SiC (P6<sub>3</sub>mc), V_Si in the C core of the 90° basal-plane Shockley partial dislocation, 4H polytype, Burgers vector 1/3⟨1-100⟩, line along ⟨11-20⟩, glide plane (0001), core structure: glide set, with the double-period reconstruction, one defect per 12.3 Å of line
functional: DFT (r2SCAN)
remark: a neighbour fills the vacancy at the core or in the bulk
distance r from the core center, most stable site, charge state 0: 0.6 Å

InP (F-43m), In vacancy at the undissociated screw dislocation, Burgers vector 1/2⟨110⟩, line along ⟨110⟩, core structure: glide set, reconstructed with a double period, one defect per 16.7 Å of line
functional: DFT (r2SCAN)
remark: a neighbour fills the vacancy at the core or in the bulk
distance r from the core center, most stable site, charge state +1: 3.6 Å

Ge (Fd-3m), vacant Ge site at the Shockley partial with a 90° angle between line and Burgers vector, Burgers vector 1/6⟨112⟩, line along ⟨110⟩, glide plane (111), core structure: glide set, with the double-period reconstruction, one defect per 16.1 Å of line
functional: DFT (r2SCAN)
distance r from the core center, most stable site, charge state -1: 1.0 Å
ΔV/V (Voronoi) of its most favorable site in the clean core (q = -1): 0.6 %